DFT results

When the band of the O-H stretch of hydrogen-bonded OH bonded to Si (the higher in wavenumber of 2 such; 2 modes per cell) at the reacting site after the step O-H* + SiMe3Cl → O-SiMe3* + HCl on amorphous SiO2 with 4.1 OH per nm² (1.5 nm² cell) is calculated with r2SCAN+rVV10 (remark: such values missed their lab check in r2SCAN+rVV10; one small patch, and a learned potential made the glass; the product may have lower forms), the harmonic wavenumber of the band's lowest mode is 3586 cm-1, the harmonic wavenumber of the band's highest mode is 3606 cm-1, the harmonic wavenumber (as seen by a field normal to the surface) is 3587 cm-1 and the harmonic wavenumber (as seen by a field parallel to the surface) is 3595 cm-1.
We ran r2SCAN+rVV10 on the band of the rock of CH3 bonded to N (the 3rd highest in wavenumber of 4 such; 4 modes per cell) at the reacting site after the step N-H* + HfCp(NMe2)3 → N-Hf(C5H5)(NMe2)2* + HNMe2 on β-Si3N4(0001) with 6.0 NH2 and 6.0 NH per nm² (1.5 nm² cell) (remark: such values missed their lab check in r2SCAN+rVV10; the product may have lower forms) and found that its harmonic wavenumber of the band's lowest mode is 1070 cm-1 and its harmonic wavenumber of the band's highest mode is 1108 cm-1.
When the band of the antisymmetric N-C stretch of CH3 bonded to N (mixed with the rock of CH3 bonded to N; 2 modes per cell) at the reacting site after the step Si-H* + HfCp(NMe2)3 → Si-Hf(C5H5)(NMe2)2* + HNMe2 on H-terminated Si(100)-(2×1) (one H per dimer atom) (in-plane cell area of 1.2 nm²) is calculated with r2SCAN+rVV10 (remark: the product may have lower forms), the harmonic wavenumber of the band's lowest mode is 1162 cm-1 and the harmonic wavenumber of the band's highest mode is 1179 cm-1.